Simulation summary

## reaction Al(N(CH3)2)2(acac)* → Al(N(CH3)2)(acac)* + N(CH3)2* on Al-terminated Ni2Al3(10-11), acac: acetylacetonate
r2SCAN+rVV10//rev-vdW-DF2 results
remark: this method puts whole depositions too far uphill
energy of reaction with all species adsorbed separately: -0.30 eV